Computed values

Crystal, Space group, Case, Method, Remark, Result
monoclinic HfO2, P21/c, "Ti on Hf's site next to a vacancy of O, charge 0, spin 1, on the O site with 3 Hf at a mean 2.08 Å, about C1 symmetry, nucleus: Hf with 7 O at 2.06 to 2.26 Å, 3.33 Å from the atom with the most spin", DD-PBE0 on HSE06 geometries, -, spin density integrated over the atom's Voronoi cell 0.007 electrons
low quartz (silica), -, "carbon substitutional on oxygen, charge -1, spin 1/2, about C1 symmetry, nucleus: Si with 3 O at 1.64 to 1.65 Å and 1 C at 1.74 Å, 1.74 Å from the atom with the most spin", r²SCAN on HSE06 geometries, -, spin density integrated over the atom's Voronoi cell 0.038 electrons
4H-SiC, P63mc, "N on C's site next to interstitial H, 4H polytype, charge +1, spin 1/2, on the quasi-cubic site of C, about Cs symmetry, nucleus: Si with 4 C at 1.88 to 1.89 Å, 3.99 Å from the atom with the most spin", DD-PBE0 on HSE06 geometries, this charge is never the stable one, spin density integrated over the atom's Voronoi cell 0.014 electrons
silicon-I, -, "carbon-vacancy complex, charge +1, spin 1/2, about C3v symmetry, nucleus: Si with 4 Si at 2.35 to 2.36 Å, 5.55 Å from the atom with the most spin, mean of 3 alike", DD-PBE0 on HSE06 geometries, sensitive to the k-mesh, spin density integrated over the atom's Voronoi cell 0.013 electrons
beta-Si3N4, P63/m, "interstitial Fe, charge +1, spin 3/2, about S6 symmetry, nucleus: Fe with 6 N at 2.44 Å, part of the defect and with the most spin", DD-PBE0 on HSE06 geometries, -, spin density integrated over the atom's Voronoi cell 2.931 electrons
zinc-blende gallium phosphide, -, "gallium interstitial, charge 0, spin 1/2, about Cs symmetry, nucleus: P with 4 Ga at 2.30 to 2.38 Å, 2.3 Å from the atom with the most spin", HSE06, this charge is never the stable one; the state is in doubt, spin density integrated over the atom's Voronoi cell 0.063 electrons; N_s↑ − N_s↓ in the atom's PAW sphere 0.007 electrons; p-orbital spin population in the atom's PAW sphere 0.025 electrons; N_d↑ − N_d↓ in the atom's PAW sphere 0.004 electrons
zinc-blende SiGe, F-43m, "C on Si's site next to interstitial H, an ordered alloy, charge 0, spin 1/2, about C3v symmetry, nucleus: Ge with 4 Si at 2.39 to 2.40 Å, 3.65 Å from the atom with the most spin, mean of 3 alike", HSE06, -, spin density integrated over the atom's Voronoi cell 0.031 electrons; N_s↑ − N_s↓ in the atom's PAW sphere 0.005 electrons; p-orbital spin population in the atom's PAW sphere 0.011 electrons; N_d↑ − N_d↓ in the atom's PAW sphere 0.003 electrons
zinc-blende indium phosphide, -, "phosphorus interstitial, charge +2, spin 1/2, about C3v symmetry, nucleus: P with 3 P at 2.34 Å and 3 In at 2.91 Å, part of the defect and with the most spin", PBEsol on HSE06 geometries, this charge is never the stable one, spin density integrated over the atom's Voronoi cell 0.438 electrons